Calculated properties

compound, theory, electron barrier Φ_e [eV], log10 of the mid-gap state density [per eV and cm²], separation work [J/m²], measured
Pt on GaP(110), LDA, 1.55, 14.79, 5.70, "Pt on GaP: Schottky barrier for electrons = 1.45 eV (300 K, n-type, chemically etched surface, photoresponse)"